Calculated properties

Q: What does RPBE on r2SCAN geometries give for vacancy-mediated Cd diffusion in vanadium aluminium carbide (P6$_{3}$/mmc, No. 194) (Al-site substitutional–vacancy pair, vacancy also on the Al site) (remark: not checked against measurements; activation energies built on it missed their lab check)?
A: The E$_{m}$ in the (001) plane is 0.74 eV and the highest saddle-point energy for solute jumps, relative to the most stable solute–vacancy pair is 0.58 eV.

Q: What does TASK give for interstitial hydrogen close to the interface between HfO$_{2}$ and GaN(0001) (z = 1.3 Å into the a-HfO$_{2}$ from interface 1, GaN Ga face (0001) against amorphous HfO$_{2}$, coordination 1 O (q = +1) and 2 Hf (q = -1)) (remark: one site in one model; shallow levels aren't counted; includes a wider rearrangement of the stack)?
A: The q(E$_{F}$ = E$_{VBM}$), GaN is 1 e and the most stable defect charge when the Fermi energy is at the bottom of the GaN conduction band is -1 e.

Task: estimate the binary-encounter-Bethe (BEB) theory on Hartree-Fock orbitals with an ωB97M-V threshold result for gaseous InCl2(SMe) (name: dichloro(methanethiolato)indium) (remark: this method missed its lab check).
Answer: maximum total electron-impact ionization cross section 15.8 Å²

Q: What does r2SCAN on r2SCAN+rVV10 geometries give for an F atom (in ClF; bonded to Cl) of reacted ClF3 (split into ClF (on La) and 2 × F (on La)) on clean hexagonal La$_{2}$O$_{3}$(0001) (θ = 0.83 nm⁻²) (remark: other products may be lower; a little less sure, as it converged slowly)?
A: The atoms-in-molecules (AIM) charge on F with the core vacancy present and its charge counted is 0.06 e and the increase in the adsorbate's Bader electron population with the core hole (an overestimate of the charge transfer) is 0.54.

Task: estimate the HISS result for a regular Si-N bond near the interface of Si3N4 on Si(001) (0.5 Å into the Si from interface 1, total charge 0, reaction: among the atoms of Si-N + HF, a step that breaks F-H and forms Si-F and N-H) (remark: one path at one site in one model; not checked against measurements).
Answer: initial-state energy, E$_{IS}$, with the lone neutral site and HF in the gas phase as the energy zero 0.15 eV and energy change from the isolated neutral site and gaseous HF to the final state 0.00 eV

Q: What does r2SCAN ΔSCF on r2SCAN+rVV10 geometries give for a C atom (in C8H18N2Ni; bonded to 3 H and C; C-C 1.50 Å) of the adsorbed product of the step Si-H* + Ni(iPr-amd)2 → Si-Ni(iPr-amd)* + HiPr-amd (iPr-amd = N,N'-diisopropylacetamidinato) on H-covered Si(100)-p(2×1) with all dimers doubly occupied (one H per dimer Si) (θ = 0.85 nm⁻²) (remark: not checked against measurements; the product may have lower forms)?
A: The C 1s CLS relative to C coordinated to 4 H in an isolated CH$_{4}$ molecule is -0.35 eV, the initial-state component of the C 1s binding energy shift with respect to C coordinated by 4 H atoms in gaseous CH$_{4}$ is 1.70 eV and the final-state effect on the C 1s core-electron binding energy shift from C bonded to 4 H in gaseous CH$_{4}$ is -2.05 eV.

Q: What does G0W0@ωB97X-D3(BJ)//ωB97X-D3(BJ) give for gaseous MnCp(CO)(OH2) (name: aqua(carbonyl)(cyclopentadienyl)manganese) (remark: not checked against measurements; a ground state's spin is unsure)?
A: The negative of the energy of occupied level 7 relative to vacuum, counted from the highest, degenerate levels grouped is 10.1 eV, the negative of the energy of occupied level 8 relative to vacuum, counted from the highest, degenerate levels grouped is 10.4 eV, the negative of the energy of occupied level 9 relative to vacuum, counted from the highest, degenerate levels grouped is 12.8 eV, the negative of the energy of occupied level 10 relative to vacuum, counted from the highest, degenerate levels grouped is 13.3 eV, the negative of the energy of occupied level 11 relative to vacuum, counted from the highest, degenerate levels grouped is 13.4 eV and the negative of the energy of occupied level 12 relative to vacuum, counted from the highest, degenerate levels grouped is 13.9 eV.

Q: What does ωB97X-D3(BJ) give for the gas-phase ligand exchange Co(CH2CHCH2)(CO)3 + Al(CH3)3 → Co(CH3)(CO)3 + Al(CH2CHCH2)(CH3)2?
A: The reacting Co-C bond length in reactant 1 is 1.99 Å, the Mayer bond order (MBO) of the reactive Co–C bond in the first reactant is 1.93, the Hirshfeld atomic charge on cobalt in reactant 1 is -0.02 e, the second reactant's reacting Al–C bond length is 1.96 Å, the MBO of the reacting Al–C bond in reactant 2 is 1.05 and the Hirshfeld charge at the Al center of the second reactant is 0.59 e.